Calculated properties

formula & space group & case & theory & remark & result \\
\hline
La4N2Se3 & C2/c & Ge substituting for N, 12.5% Ge-doped & r²SCAN+D3(BJ)-ATM & - & M_tot per cell 1 Bohr magnetons; highest spin magnetic moment among all atomic sites 0.356 Bohr magnetons \\
Fe2ErSi2 & I4/mmm & - & r²SCAN & - & calculated E_g 0.00 eV \\
InAl3Ga4As4Sb4 & Cm & - & PBEsol & - & E_form -0.03 eV atom⁻¹ \\
GaInNa2Se4 & I-4 & - & HSEsol & - & calculated smallest direct gap 2.490 eV \\
GaZn2La & Pmma & - & r²SCAN & - & volume per atom 20.4 Å^3/atom \\
Hf5RuZn4 & P4/mmm & Ti substituting for Hf (site 1 of 3), 1 in 20 & SG4 & - & energy of substitution 0.05 eV \\
MoTaS3Se & P1 & W substituting for Mo (next to 3 S and 3 Se), 1 of 4 replaced & rVV10 & - & lattice parameter along the a axis 3.330 Å; b-axis length 5.776 Å; unit-cell parameter c 12.90 Å; average nearest-neighbor distance at the 6-coordinate dopant site 2.512 Å; change in average atomic volume -0.036 % \\
HfCo2Si2 & I4/mmm & Zn substituting for Co, 1 of 10 replaced & PBEsol & - & energy of substitution 1.74 eV \\
Al3Tl6AgMg2Ca3 & F222 & - & SOGGA11 & doubtful: it includes the strain energy of another functional's geometry & E_form -0.25 eV atom⁻¹ \\
Ag5MgSr & - & slab model of the (100) surface, approximately 7 Å thick, with Au on the outermost Ag sites & MVS & doubtful & D(E) averaged from about 0.2 eV below to about 0.2 eV above E_F 0.337 states/eV per atom \\
SnRh2Cr & I4/mmm & neutral Rh antisite on the Sn site, 32 atoms per supercell & r²SCAN & - & spin polarization near the Fermi level -8.65 %; M_tot per cell 2.091 Bohr magnetons; highest spin magnetic moment among all atomic sites 3.260 Bohr magnetons \\
PdPt4Fe5 & P4/mmm & - & PBEsol & without LO-TO splitting & highest Γ-point phonon frequency 268 cm-1 \\
Ni4CaO8 & R-3m & Au substituting for Ni (site 1 of 2), 1 of 8 replaced & HISS & - & M_tot per cell 5 Bohr magnetons; highest spin magnetic moment among all atomic sites 1.756 Bohr magnetons \\
Ag3SrBa2O6 & C2/m & - & PBEsol & doubtful: it relaxed to a cell whose proportions differ from the given one's by over 8% & E_form -1.52 eV atom⁻¹ \\
Ga2Fe3Si4 & Cmcm & - & optPBE-vdW & doubtful: it includes the strain energy of another functional's geometry & E_form -0.22 eV atom⁻¹ \\
Ag4Pt3 & R3 & Mg substituting for Ag (site 1 of 2), 1 of 16 replaced & HSE06 & - & D(E) averaged from about 0.4 eV below to about 0.4 eV above E_F 0.357 states/eV per atom \\
Y4RuCu3 & P4/mmm & (110) surface, 12.0 Å film & r²SCAN+SOC & - & E_vac − E_F 3.38 eV \\
Hg2CdSe2Te & Cm & - & r²SCAN0 & - & calculated max. energy gap near E_F 1.265 eV; calculated HOMO-LUMO energy gap ΔE_HL 1.265 eV \\
VMo2B2 & P4/mbm & (101) surface, 5.5 Å film & r²SCAN & - & mean nearest-neighbor separation 2.074 Å; slab thickness d between the centres of the outermost atoms 4.697 Å; smallest interatomic separation 1.762 Å \\
Zn3CdSe4 & Pmm2 & Li substituting for Zn (site 2 of 2), 1 of 12 replaced & r²SCAN & doubtful & energy of substitution 0.21 eV \\
Fe13Ge3 & Pm-3m & Al substituting for Fe (site 2 of 4), 1 of 26 replaced & PBEsol+DMFT & - & maximum PM-phase persistent d-shell moment 2.395 Bohr magnetons; largest instantaneous d-electron local moment 2.637 Bohr magnetons \\
CuNi2Ru2 & I4/mmm & - & r²SCAN & - & volume per atom 11.9 Å^3/atom \\
rhombohedral Sb & - & substitutional Ti, 1 of 32 replaced & r²SCAN & - & lattice parameter along the a axis 4.310 Å; unit-cell parameter c 11.51 Å; average nearest-neighbor distance at the 6-coordinate dopant site 2.914 Å; change in average atomic volume -2.273 % \\
trirutile-type NiSb2O6 & - & (100) slab, 4.7 Å thick film & HSE06 & - & highest spin magnetic moment among all atomic sites 1.746 Bohr magnetons \\